Simulation summary

LaMoO4 (C2/c), (010) surface, 17.2 Å film
functional: PBEsol
surface energy σ: 0.87 J m⁻²